[HISS] ReRhCoSi [No. 216]: volume = 13 Å³/atom
[r2SCAN+D3(BJ)] VTaCSe2 [No. 156]: volume = 16 Å³/atom
[AM05] CuAgCl2 [No. 115]: volume = 22 Å³/atom
[DFT (LDA)] Ta3Mo2WB6 [No. 5]: volume = 10 Å³/atom